DFT results

| crystal | system | method | remark | nuclear quadrupole coupling constant C_Q of ⁶⁷Zn [MHz] |
|---|---|---|---|---|
| amorphous InGaZnO₄ generated with a cooling rate of 270 K/ps | Zn atom (bonded to 5 O at 1.91 to 2.47 Å), pristine, quenched model 1 | LAK on r2SCAN geometries | such values missed their lab check; a learned potential made the glass | 25.4 |